Computed values

BaAg(SO4)2 (space group P-1) by r2SCAN shifted to the HSE06 gap -> refractive index at long wavelengths 1.88, electronic permittivity 3.54, refractive index at 589 nm 2.30, birefringence at long wavelengths 0.317, birefringence at 589 nm 1.029, onset of direct absorption at 1 per μm 2.16 eV